YAsO2F2 (No. 115) by GGA-PBEsol → ΔHf -2.57 eV atom⁻¹
PbMg3Zn2Se6 (No. 8) by WC (remark: doubtful: it includes the strain energy of another functional's geometry) → ΔHf -0.86 eV atom⁻¹
Pb4ZnSSe4 (No. 160) by MACE-MPA-0 (machine-learned potential) → ΔHf -0.44 eV atom⁻¹
InGaPAs (No. 25) by r²SCAN → ΔHf -0.41 eV atom⁻¹
V2Ru3 (I4/mmm) by r²SCAN-L (remark: doubtful: it includes the strain energy of another functional's geometry) → ΔHf -0.20 eV atom⁻¹
NbPdPt (I4mm) by PET-OMat-S (machine-learned potential) → ΔHf -0.55 eV atom⁻¹
CaSnS2 (No. 123) by r²SCAN → ΔHf -1.45 eV atom⁻¹
NbCd2 (No. 191) by r²SCAN → ΔHf 0.31 eV atom⁻¹
Cu2IrGa (No. 123) by RPA@r²SCAN → ΔHf -0.23 eV atom⁻¹
BeZn4S4Se (No. 160) by MS1 (remark: doubtful: it includes the strain energy of another functional's geometry) → ΔHf -0.80 eV atom⁻¹
SbF3 (No. 63) by r²SCAN → ΔHf -2.39 eV atom⁻¹ [observed: SbF3 (orthorhombic, Ama2): formation enthalpy = -915.5 kJ/mol (298 K)]
InPSnS (R3m) by r²SCAN → ΔHf -0.21 eV atom⁻¹
AsSAt (P21/m) by LDA → ΔHf -0.29 eV atom⁻¹
Ba4Au2CuAgAs4 (No. 44) by r²SCAN → ΔHf -1.01 eV atom⁻¹
Si2MoVN4 (No. 156) by MACE-MPA-0 (machine-learned potential) → ΔHf -0.49 eV atom⁻¹
Hf5Te (No. 12) by MACE-MPA-0 (machine-learned potential) (remark: doubtful: it relaxed to a cell whose proportions differ from the given one's by over 8%) → ΔHf -0.14 eV atom⁻¹
LiYTe2 (No. 141) by WC → ΔHf -1.33 eV atom⁻¹
Au3SeF2 (No. 71) by SevenNet-0 (machine-learned potential) → ΔHf -0.37 eV atom⁻¹
GaAlB2N4 (No. 8) by WC (remark: doubtful: it includes the strain energy of another functional's geometry) → ΔHf -0.79 eV atom⁻¹
2H-VTe2 by r²SCAN (remark: doubtful: it includes the strain energy of another functional's geometry) → ΔHf -0.41 eV atom⁻¹
Cd7Sn3 (No. 12) by r²SCAN → ΔHf 0.10 eV atom⁻¹
NbGa (No. 65) by MS-B86bl → ΔHf -0.31 eV atom⁻¹
Si3CGe2 (I-4m2) by r²SCAN+rVV10+SOC → ΔHf 0.27 eV atom⁻¹
Mg3Al (No. 221) by MS0 → ΔHf 0.02 eV atom⁻¹